DFT results

1. cubic GaP, Cu in an interstitial position (Cu_i), charge +1, no free-carrier scattering, 1e20 defects/cm³: HSE06 (partly with r²SCAN force constants) + T-matrix and Boltzmann transport (remark: the same calculation in r2SCAN missed its lab check on dopants that give free carriers; the defect's scattering is probably a little low; may not be converged in the phonon mesh) lattice thermal conductivity at 200 K 56.0 W/(m K), lattice thermal conductivity at 400 K 30.3 W/(m K), lattice thermal conductivity at 600 K 21.6 W/(m K)
2. NiSi2 (Fm-3m), cleavage fracture on (110) planes, fluorite-type structure, cut between atomic planes 1.90 Å apart, with Ni and Si outermost on both sides: r²SCAN+rVV10 on r²SCAN geometries (remark: not checked against measurements) relaxed work of separation (both faces together, in the 1×1 cell) 2.95 J/m², rigid work of separation (both faces together, unrelaxed) 3.23 J/m², peak traction (in rigid separation, estimated at r2SCAN's peak opening) 24.8 GPa